Calculated properties

TiNb2B6 (R-3m)
functional: DFT-PBEsol
energy of formation: -0.92 eV per atom

Ti2NbCN2 (#156)
functional: DFT-PBEsol
energy of formation: -1.43 eV per atom